DFT (r2SCAN) run on Ge6SSe4Te [P3m1], neutral Te-site vacancy (V_Te), supercell of 48 atoms finished: mean outward NN displacement Δr around the defect = -0.230 Å, greatest distance moved by any host atom = 1.121 Å
DFT (r2SCAN) run on NbNi2Si2 [I4/mmm], neutral Nb-on-Ni antisite defect (Nb_Ni), supercell of 25 atoms finished: mean outward NN displacement Δr around the defect = 0.197 Å, greatest distance moved by any host atom = 0.197 Å
DFT (r2SCAN) run on SnSi3 [P-4m2], neutral Si vacancy (site 3 of 5), 24-atom cell finished: mean outward NN displacement Δr around the defect = -0.327 Å, greatest distance moved by any host atom = 1.105 Å
DFT (r2SCAN) run on Ca3ZnAl3Ge2 [P-62m], neutral Zn-on-Ge antisite defect (Zn_Ge), supercell of 27 atoms finished: mean outward NN displacement Δr around the defect = -0.010 Å, greatest distance moved by any host atom = 0.051 Å
DFT (PBEsol) run on Co6PtNi2Al3 [C2/m], neutral Co-site vacancy (V_Co) (next to 4 Al, 4 Co, 3 Ni and 1 Pt), supercell of 24 atoms finished: mean outward NN displacement Δr around the defect = -0.012 Å, greatest distance moved by any host atom = 0.165 Å
DFT (r2SCAN) run on Pd9AgZn2 [P4/mmm], neutral Ag-on-Zn antisite defect (Ag_Zn), supercell of 48 atoms finished: mean outward NN displacement Δr around the defect = 0.043 Å, greatest distance moved by any host atom = 0.054 Å
DFT (r2SCAN) run on CaLa2In9 [P4/mmm], neutral In-site vacancy (V_In) (site 1 of 4), supercell of 24 atoms finished: mean outward NN displacement Δr around the defect = -0.029 Å, greatest distance moved by any host atom = 0.251 Å
DFT (r2SCAN) run on In2Ga2AsSb3 [Amm2], neutral As vacancy, 32-atom cell finished: mean outward NN displacement Δr around the defect = -0.012 Å, greatest distance moved by any host atom = 0.609 Å
hybrid DFT (HSE06) run on YGaAl2N4 [Pm], neutral N-site vacancy (V_N) (next to 1 Al, 2 Ga and 1 Y), supercell of 32 atoms finished: mean outward NN displacement Δr around the defect = -0.045 Å, greatest distance moved by any host atom = 0.153 Å
DFT (r2SCAN) run on KNaGeO3 [Pna21], neutral O-site vacancy (V_O) (site 1 of 3), supercell of 48 atoms finished: mean outward NN displacement Δr around the defect = -0.252 Å, greatest distance moved by any host atom = 0.422 Å
DFT (r2SCAN) run on AgAu3Cu2Sn2 [Pm], neutral Au-on-Cu antisite defect (Au_Cu) (next to 2 Ag, 3 Au, 2 Cu and 3 Sn), supercell of 32 atoms finished: mean outward NN displacement Δr around the defect = 0.084 Å, greatest distance moved by any host atom = 0.223 Å
DFT (r2SCAN) run on In3Se2S2 [R3m], neutral In-site vacancy (V_In) (site 2 of 4), supercell of 28 atoms finished: mean outward NN displacement Δr around the defect = -0.046 Å, greatest distance moved by any host atom = 0.258 Å